Formula, Case, Theory, Remark, Reaction enthalpy at 298 K [kJ/mol]
gas-phase protolysis Pt(MeCp)(CH3)3 + HCOOH → Pt(HCOO)(MeCp)(CH3)2 + CH4, -, PW6B95-D3(BJ)//ωB97X-D3(BJ), the same calculation in ωB97M-V missed its lab check on transition metals' reaction enthalpies, -34.5
gas-phase reaction CH3CH2SH + Si(OCH3)(OSiH3)3 → CH3OH + Si(OSiH3)3(SCH2CH3), second reactant: a molecular model of a methoxy group; surface modeled: silica, PW6B95-D3(BJ)//ωB97X-D3(BJ), not checked against measurements, 53.4
gas-phase reaction MoO2Br2 + Si(CH3)(OSiH3)3 → MoO(OSi(OSiH3)3)(CH3)Br2, second reactant: a molecular model of a methyl; surface modeled: a low-k organosilicate, PBE0-D3(BJ)//ωB97X-D3(BJ), not checked against measurements, -33.5
gas-phase reaction GaMe2(OEt) → GaMe2(OH) + C2H4, -, r2SCAN-D4//PBE0-D3(BJ), not checked against measurements, 60.4